DFT results

| crystal | symmetry | system | theory | remark | result |
|---|---|---|---|---|---|
| Li3Au | #225 | Li_Au^0, 32-atom cell, Au-rich | DFT-PBEsol | doubtful | defect formation energy 2.12 eV |
| Ge5SSeTe3 | #8 | (010)-oriented surface, 6.2 Å film | DFT-PBE | - | computed band gap 0.73 eV |